Q: What does r²SCAN on HSE06 geometries give for the Zr$_{Al}$–Sc$_{Al}$ complex in w-aluminum nitride (charge 0, spin 1/2, about C1 symmetry, nucleus: Al with 4 N at 1.84 to 1.91 Å, 5.35 Å from the atom with the most spin) (remark: the isotropic part lacks core polarization)?
A: The isotropic hyperfine parameter a for ²⁷Al is 15.8 MHz and the ²⁷Al dipolar hyperfine coupling b (A$_{∥}$ = a$_{iso}$ + 2b) is 0.76 MHz.